First-principles data

ZnSnSe2 (No. 186), 2D form, 3 layers
functional: LDA
remark: doubtful
E_vac − E_VBM: 6.31 eV

Ni2CaO5(100) surface (No. 59), 3.6 Å film
functional: HSE06
E_vac − E_VBM: 6.64 eV

VOF3 (P21/c), sheet, 2 layers
functional: LDA
E_vac − E_VBM: 10.00 eV

ordered Mg0.25Zn0.75Te(11-20) surface (No. 156), 4.3 Å film
functional: LDA
E_vac − E_VBM: 5.96 eV

ordered GeSe0.5Te0.5(11-20) surface (No. 160), 8.2 Å film
functional: LDA
E_vac − E_VBM: 5.08 eV

Mo3W2S9Se, neutral vacant S site (VS) (site 6 of 9) in a sheet, 30-atom cell
functional: r2SCAN
remark: doubtful
E_vac − E_VBM: 5.76 eV

Cs2HOCl, (010)-oriented slab, about 9 Å thick (on the ordered crystal's own axes), with K for the outermost Cs
functional: HISS
E_vac − E_VBM: 6.52 eV

PtSe2, 2D form
functional: r2SCAN
E_vac − E_VBM: 5.96 eV

Ca2CdAsBi(100) surface (No. 36), 6.7 Å film
functional: LDA
E_vac − E_VBM: 4.15 eV

Ca3Ga2O6 (I4/mmm), (101) surface, 3.7 Å film
functional: HSE12
E_vac − E_VBM: 6.85 eV

AlIn2NP2(010) surface (No. 44), 9.8 Å film
functional: HSE06
E_vac − E_VBM: 4.90 eV

PtGeTe(010) surface (No. 29), 6.3 Å film
functional: r2SCAN+rVV10
E_vac − E_VBM: 5.30 eV

SrBa2SeO6(110) surface (No. 225), 11.8 Å film
functional: r2SCAN
E_vac − E_VBM: 4.80 eV

SnPb3S3Se(11-20) surface (No. 160), 8.4 Å film
functional: HISS+SOC
E_vac − E_VBM: 5.05 eV

Zn3Mg2S4Te(11-20) surface (No. 160), 7.9 Å film
functional: r2SCAN
E_vac − E_VBM: 5.91 eV

SiSb2Te4 (R-3m), sheet, 1 layer
functional: rev-vdW-DF2
E_vac − E_VBM: 4.89 eV

VSe2 (No. 187), 2D form, 1 layer
functional: r2SCAN+SOC
E_vac − E_VBM: 5.85 eV

Sc2GeTe(11-20) surface (No. 194), 4.0 Å film
functional: r2SCAN+rVV10
E_vac − E_VBM: 5.02 eV

PtSSe (No. 164), 2D form, 4 layers
functional: LDA
E_vac − E_VBM: 5.74 eV

HoH2O2Cl (P21/m), (010) surface, 5.4 Å film
functional: PBEsol
E_vac − E_VBM: 6.09 eV

wurtzite AlP(11-20) surface, 7.7 Å film
functional: LDA
E_vac − E_VBM: 6.01 eV

BaTeS3(001) surface (No. 62), 5.5 Å film
functional: r2SCAN
E_vac − E_VBM: 5.01 eV

Si2CGe (Fmm2), (110) surface, 13.0 Å film
functional: r2SCAN+D3(BJ)
E_vac − E_VBM: 4.85 eV

Si2GeSn (Ama2), (100) surface, 10.0 Å film, hydrogen-capped
functional: rev-vdW-DF2
E_vac − E_VBM: 4.63 eV

SrCO3(010) surface (No. 11), 10.1 Å film
functional: TPSS
E_vac − E_VBM: 6.00 eV

Rb2Se5(010) surface (No. 12), 12.7 Å film
functional: WC
E_vac − E_VBM: 4.32 eV

SiN2(110) surface (No. 205), 9.4 Å film
functional: HSE06
E_vac − E_VBM: 6.33 eV

GaIn5As2Sb4(100) surface (No. 5), 13.4 Å film
functional: r2SCAN
E_vac − E_VBM: 4.73 eV

ordered GaSe0.5S0.5 (No. 160), 2D form, 3 layers
functional: r2SCAN+D3(BJ)
remark: doubtful
E_vac − E_VBM: 5.43 eV

CdSnAsSb (Cc), (010) surface, 17.9 Å film
functional: PBEsol
E_vac − E_VBM: 4.71 eV

CdTlRbSe2(010) surface (No. 12), 8.8 Å film
functional: PBEsol+D3(BJ)
E_vac − E_VBM: 4.02 eV

InSb5Te9 (Cm), sheet, 2 layers
functional: HISS
remark: doubtful
E_vac − E_VBM: 5.28 eV